Calculated properties

crystal & space group & case & functional & remark & result \\
\hline
BiSb$_{3}$SSe$_{5}$ & Cm & - & PBE+D3(BJ) & - & energy of formation -0.28 eV/atom \\
MnCo(11$\bar{2}$0) surface & P$\bar{6}$m2 & film thickness 8.5 Å & DFT-r2SCAN & doubtful: it includes the strain energy of another functional's geometry & surface energy 3.67 J/m2 \\
MgZn$_{2}$Se$_{3}$(010) surface & Imm2 & film thickness 6.1 Å & DFT-PBEsol & - & electron affinity 4.00 eV \\
ordered Ga$_{0.25}$Al$_{0.75}$Sb(11$\bar{2}$0) surface & R3m & film thickness 8.7 Å & DFT-PBEsol & - & ionization energy 4.80 eV \\